CaAlSi (space group I41md) was studied in r2SCAN, where its mean Bader effective charge Q_B of Ca equals 1.36 e, its mean Bader effective charge Q_B of Al equals 1.15 e and its mean Bader effective charge Q_B of Si equals -2.51 e.

Within r2SCAN, ZrPd5As (space group P4/mmm) is found to have a mean Bader effective charge Q_B of Zr of 1.84 e, a mean Bader effective charge Q_B of Pd of -0.38 e and a mean Bader effective charge Q_B of As of 0.06 e.

Bi2Zr2O7 (space group Fd-3m) was studied in r2SCAN, where its mean Bader effective charge Q_B of Bi equals 2.02 e, its mean Bader effective charge Q_B of Zr equals 2.69 e and its mean Bader effective charge Q_B of O equals -1.35 e.

Y6Pt2Sn (space group Immm) was studied in r2SCAN, where its mean Bader effective charge Q_B of Y equals 1.24 e, its mean Bader effective charge Q_B of Pt equals -2.58 e and its mean Bader effective charge Q_B of Sn equals -2.25 e.

Within r2SCAN, BaGe(IO3)6 (space group R3) is found to have a mean Bader effective charge Q_B of Ba of 1.73 e, a mean Bader effective charge Q_B of Ge of 2.59 e, a mean Bader effective charge Q_B of I of 2.71 e and a mean Bader effective charge Q_B of O of -1.14 e.

Within r2SCAN, CaCu9Sn2 (space group P4/mbm) is found to have a mean Bader effective charge Q_B of Ca of 1.40 e, a mean Bader effective charge Q_B of Cu of -0.17 e and a mean Bader effective charge Q_B of Sn of 0.08 e.

InSb2Te (space group P4/mmm) was studied in r2SCAN+rVV10, where its mean Bader effective charge Q_B of In equals 0.62 e, its mean Bader effective charge Q_B of Sb equals -0.03 e and its mean Bader effective charge Q_B of Te equals -0.55 e.

Within r2SCAN+rVV10, Hg2Ga2IBr (space group Pmc21) is found to have a mean Bader effective charge Q_B of Hg of -0.03 e, a mean Bader effective charge Q_B of Ga of 0.57 e, a mean Bader effective charge Q_B of I of -0.49 e and a mean Bader effective charge Q_B of Br of -0.60 e.

Within r2SCAN, BaSrCaMg (space group P4mm) is found to have a mean Bader effective charge Q_B of Ba of 0.79 e, a mean Bader effective charge Q_B of Sr of 1.01 e, a mean Bader effective charge Q_B of Ca of -0.45 e and a mean Bader effective charge Q_B of Mg of -1.35 e.

Cs3LiTh3Te8 (space group R-3m) was studied in r2SCAN+rVV10, where its mean Bader effective charge Q_B of Cs equals 0.78 e, its mean Bader effective charge Q_B of Li equals 0.91 e, its mean Bader effective charge Q_B of Th equals 2.06 e and its mean Bader effective charge Q_B of Te equals -1.18 e.

Within r2SCAN, Mg2IrPd (space group Fm-3m) is found to have a mean Bader effective charge Q_B of Mg of 1.60 e, a mean Bader effective charge Q_B of Ir of -2.02 e and a mean Bader effective charge Q_B of Pd of -1.18 e.

Within r2SCAN, C15 NdPt2 is found to have a mean Bader effective charge Q_B of Nd of 1.59 e and a mean Bader effective charge Q_B of Pt of -0.80 e.

Within r2SCAN, LaIrCuGe2 (space group I-4m2) is found to have a mean Bader effective charge Q_B of La of 1.56 e, a mean Bader effective charge Q_B of Ir of -1.08 e, a mean Bader effective charge Q_B of Cu of 0.00 e and a mean Bader effective charge Q_B of Ge of -0.24 e.

Within r2SCAN, Sr4Au2N (space group I4/mmm) is found to have a mean Bader effective charge Q_B of Sr of 1.34 e, a mean Bader effective charge Q_B of Au of -1.69 e and a mean Bader effective charge Q_B of N of -1.99 e.

Within r2SCAN+U+rVV10, K2NiCl5 (space group I4mm) is found to have a mean Bader effective charge Q_B of K of 0.88 e, a mean Bader effective charge Q_B of Ni of 1.12 e and a mean Bader effective charge Q_B of Cl of -0.57 e.

Within r2SCAN, Er5Si3 (space group P63/mcm) is found to have a mean Bader effective charge Q_B of Er of 1.30 e and a mean Bader effective charge Q_B of Si of -2.13 e.

C12H14F3NO4SSn (space group P-1) was studied in r2SCAN+rVV10, where its mean Bader effective charge Q_B of F equals -0.67 e.

Within r2SCAN, V6Cr2Ga (space group C2/m) is found to have a mean Bader effective charge Q_B of V of 0.28 e, a mean Bader effective charge Q_B of Cr of -0.36 e and a mean Bader effective charge Q_B of Ga of -0.96 e.

Within r2SCAN+U, sarcopside-type Ni3(PO4)2 is found to have a mean Bader effective charge Q_B of Ni of 1.41 e, a mean Bader effective charge Q_B of P of 3.85 e and a mean Bader effective charge Q_B of O of -1.49 e.

SrCuScSe3 (space group P21/m) was studied in r2SCAN, where its mean Bader effective charge Q_B of Sr equals 1.52 e, its mean Bader effective charge Q_B of Cu equals 0.30 e, its mean Bader effective charge Q_B of Sc equals 1.81 e and its mean Bader effective charge Q_B of Se equals -1.21 e.

Within r2SCAN, Sr2Pd3Sn4 (space group Fmmm) is found to have a mean Bader effective charge Q_B of Sr of 1.37 e, a mean Bader effective charge Q_B of Pd of -0.75 e and a mean Bader effective charge Q_B of Sn of -0.13 e.

C22H36MnN6O12 (space group P-1) was studied in r2SCAN+rVV10, where its mean Bader effective charge Q_B of N equals -1.33 e, its mean Bader effective charge Q_B of H equals 0.17 e, its mean Bader effective charge Q_B of Mn equals 1.56 e, its mean Bader effective charge Q_B of C equals 0.70 e and its mean Bader effective charge Q_B of O equals -1.26 e.

C20H20CoN2O8 (space group P-1) was studied in r2SCAN+rVV10, where its mean Bader effective charge Q_B of N equals -1.32 e, its mean Bader effective charge Q_B of H equals 0.19 e, its mean Bader effective charge Q_B of Co equals 1.43 e, its mean Bader effective charge Q_B of C equals 0.36 e and its mean Bader effective charge Q_B of O equals -1.24 e.

Au8Zn5Ga (space group I-4) was studied in r2SCAN, where its mean Bader effective charge Q_B of Au equals -0.48 e, its mean Bader effective charge Q_B of Zn equals 0.63 e and its mean Bader effective charge Q_B of Ga equals 0.69 e.

CsYbBr3 (space group Pm-3m) was studied in r2SCAN+rVV10, where its mean Bader effective charge Q_B of Cs equals 0.87 e, its mean Bader effective charge Q_B of Yb equals 1.53 e and its mean Bader effective charge Q_B of Br equals -0.80 e.

Within r2SCAN, AgF3 (space group P6122) is found to have a mean Bader effective charge Q_B of Ag of 1.58 e and a mean Bader effective charge Q_B of F of -0.53 e.

Within r2SCAN, Ca6PdAu5 (space group Cmmm) is found to have a mean Bader effective charge Q_B of Ca of 1.38 e, a mean Bader effective charge Q_B of Pd of -1.32 e and a mean Bader effective charge Q_B of Au of -1.39 e.

Within r2SCAN, ZrRh3In2 (space group Cmmm) is found to have a mean Bader effective charge Q_B of Zr of 1.70 e, a mean Bader effective charge Q_B of Rh of -0.93 e and a mean Bader effective charge Q_B of In of 0.55 e.

Within r2SCAN+rVV10, BaYAgTe3 (space group P21/m) is found to have a mean Bader effective charge Q_B of Ag of 0.05 e, a mean Bader effective charge Q_B of Ba of 1.41 e, a mean Bader effective charge Q_B of Y of 1.87 e and a mean Bader effective charge Q_B of Te of -1.11 e.

Within r2SCAN, ScPdCuAu (space group I-4m2) is found to have a mean Bader effective charge Q_B of Sc of 1.65 e, a mean Bader effective charge Q_B of Pd of -0.60 e, a mean Bader effective charge Q_B of Cu of -0.12 e and a mean Bader effective charge Q_B of Au of -0.92 e.

NiCuGa2 (space group Pnma) was studied in r2SCAN, where its mean Bader effective charge Q_B of Ni equals -0.36 e, its mean Bader effective charge Q_B of Cu equals -0.15 e and its mean Bader effective charge Q_B of Ga equals 0.25 e.

Within r2SCAN, ZrNb2 (space group I4/mmm) is found to have a mean Bader effective charge Q_B of Zr of 0.82 e and a mean Bader effective charge Q_B of Nb of -0.41 e.